Calculated properties

HSE06 gives Mg4Zn3CdS8 (space group P1) a formation energy of -1.21 eV per atom.

r²SCAN predicts that Y2Pt10AlGa3 (space group Amm2) has a formation energy of -0.95 eV per atom.

HSE06 gives BeAg2SnTe4 (space group I-4) a formation energy of -0.30 eV per atom.

PBEsol+D3(BJ) gives Al3GaS4F4 (space group P3m1) (remark: doubtful: it includes the strain energy of another functional's geometry) a formation energy of -1.85 eV per atom.